First-principles data

With HISS + transition-state theory with r²SCAN prefactors, we obtain for hydrogen interstitial in low-density a-InGaZnO4 with a density of 4.75 g cm⁻³ (mean over samples) (remark: a learned potential made the glass; the activation energy is too high, to judge by measurements) a lg(D / cm² s⁻¹) at 100 °C, Fermi level at E_C, with trapping at charge -1 of -24.0, a lg(D / cm² s⁻¹) at 200 °C, Fermi level at E_C, with trapping at charge -1 of -19.3, a lg(D / cm² s⁻¹) at 300 °C, Fermi level at E_C, with trapping at charge -1 of -16.2 and a lg(D / cm² s⁻¹) at 400 °C, Fermi level at E_C, with trapping at charge -1 of -14.1.